First-principles data

1. indium monobismuthide (space group I4/m, tetragonal): GAM DOS near E<sub>F</sub> (about ±0.4 eV) 0.539 states/eV per atom
2. ZrW<sub>2</sub>MoS<sub>8</sub> (space group Cm, monoclinic), neutral Li<sub>i</sub>, 24-site supercell: r2SCAN+SOC (remark: doubtful: the cells may differ in a second way, such as a distortion that only some of them made, so their differences needn't come from the stated change) DOS near E<sub>F</sub> (about ±0.4 eV) 0.206 states/eV per atom
3. ZrCuAl (space group P31m, trigonal), neutral V<sub>Zr</sub>, 27-site supercell: r2SCAN+rVV10 DOS near E<sub>F</sub> (about ±0.4 eV) 0.539 states/eV per atom
4. Ba<sub>2</sub>Bi (space group I4/mmm, tetragonal), Pb<sub>Bi</sub>, 1 of 10 replaced: DFT-PBEsol (remark: doubtful: the average over energy may be far from the value at the Fermi level itself, and can even change the other way) DOS near E<sub>F</sub> (about ±0.4 eV) 0.602 states/eV per atom
5. Nb<sub>3</sub>Ni<sub>2</sub> (space group I4/mmm, tetragonal), neutral Ni<sub>Nb</sub> (14-fold site), 25-site supercell: HSE12s DOS near E<sub>F</sub> (about ±0.4 eV) 0.731 states/eV per atom
6. Ba<sub>4</sub>SrGaAl<sub>5</sub> (space group P-6m2, hexagonal): vdW-DF-cx DOS near E<sub>F</sub> (about ±0.4 eV) 0.646 states/eV per atom
7. Ge<sub>6</sub>Si<sub>5</sub>C (space group Cm, monoclinic): DFT-r2SCAN DOS near E<sub>F</sub> (about ±0.4 eV) 0.068 states/eV per atom
8. Pt<sub>3</sub>S<sub>2</sub>Se<sub>2</sub>Te<sub>2</sub> (space group Cm, monoclinic), neutral S<sub>i</sub>, 36-site supercell: HSEsol DOS near E<sub>F</sub> (about ±0.4 eV) 0.154 states/eV per atom
9. AuSn<sub>3</sub>Sb<sub>2</sub> (space group I4/mmm, tetragonal), neutral V<sub>Au</sub>, 30-site supercell: BEEF-vdW DOS near E<sub>F</sub> (about ±0.4 eV) 0.502 states/eV per atom
10. HfSnS<sub>2</sub>Te<sub>2</sub> (space group P3m1, trigonal), neutral V<sub>S</sub> (site 1 of 4), 36-site supercell: HSE06+D3(BJ) DOS near E<sub>F</sub> (about ±0.4 eV) 0.323 states/eV per atom
11. Ca<sub>2</sub>Ga<sub>5</sub>Al<sub>3</sub> (space group P-4m2, tetragonal), neutral Al<sub>Ga</sub> (site 3 of 4), 30-site supercell: DFT-PBEsol DOS near E<sub>F</sub> (about ±0.4 eV) 0.275 states/eV per atom
12. Ti11NbNi12Ag6 (space group Amm2): DFT-HSE06 DOS near E<sub>F</sub> (about ±0.4 eV) 0.562 states/eV per atom
13. CsCl-type cobalt monosilicide (space group Pm-3m, cubic): mBEEF DOS near E<sub>F</sub> (about ±0.4 eV) 0.485 states/eV per atom, electron spin polarization in an energy window around E<sub>F</sub> -61.25 %, max. atomic spin moment m<sub>s</sub> 0.941 Bohr magnetons
14. Cu<sub>5</sub>Sn (space group F-43m, cubic), neutral V<sub>Cu</sub> (16-fold site), 24-site supercell: DFT (LDA) DOS near E<sub>F</sub> (about ±0.4 eV) 0.399 states/eV per atom
15. Cr<sub>3</sub>PtN (space group R-3m, rhombohedral): WC (remark: not the ground state; doubtful) DOS near E<sub>F</sub> (about ±0.4 eV) 1.273 states/eV per atom
16. Mg<sub>3</sub>Cu<sub>2</sub>Zn<sub>2</sub>P<sub>4</sub> (space group P-3m1, trigonal), S<sub>P</sub> (3-fold site), 1 of 12 replaced: DFT-PBEsol DOS near E<sub>F</sub> (about ±0.4 eV) 0.151 states/eV per atom
17. ScZrTiNbC<sub>4</sub> (space group Imma, orthorhombic): r2SCAN+rVV10 DOS near E<sub>F</sub> (about ±0.4 eV) 0.164 states/eV per atom, enthalpy of mixing ΔH<sub>mix</sub> from the Imma end members ScZr<sub>2</sub>NbC<sub>4</sub> and ScTi<sub>2</sub>NbC<sub>4</sub> 38.81 meV per atom
18. BaRhPt2Ga4 (space group R-3m), neutral Ga vacancy (13-fold site), 32-atom cell: DFT-PBEsol DOS near E<sub>F</sub> (about ±0.4 eV) 0.417 states/eV per atom
19. Cu3Au-type Pt<sub>3</sub>Sn: mBEEF DOS near E<sub>F</sub> (about ±0.4 eV) 0.338 states/eV per atom
20. TiAgCu<sub>4</sub> (space group F-43m, cubic), neutral Ag<sub>Cu</sub>, 24-site supercell: DFT-PBEsol DOS near E<sub>F</sub> (about ±0.4 eV) 0.598 states/eV per atom
21. Ba<sub>8</sub>Pd<sub>3</sub>P (space group R-3m, rhombohedral), As<sub>P</sub>, 1 of 4 replaced: DFT-r2SCAN DOS near E<sub>F</sub> (about ±0.4 eV) 0.749 states/eV per atom
22. TiNb<sub>2</sub>Ru<sub>3</sub> (space group P4/mmm, tetragonal), Zr<sub>Ti</sub>, 1 of 4 replaced: DFT-PBEsol DOS near E<sub>F</sub> (about ±0.4 eV) 0.932 states/eV per atom
23. La<sub>10</sub>Sn<sub>4</sub>O<sub>3</sub> (space group I4/mmm, tetragonal), neutral La<sub>i</sub>, 34-site supercell: DFT-PBEsol DOS near E<sub>F</sub> (about ±0.4 eV) 0.839 states/eV per atom
24. Pd (space group Fm-3m), Sb substituting for Pd, 1 in 27: DFT (LDA) DOS near E<sub>F</sub> (about ±0.4 eV) 1.439 states/eV per atom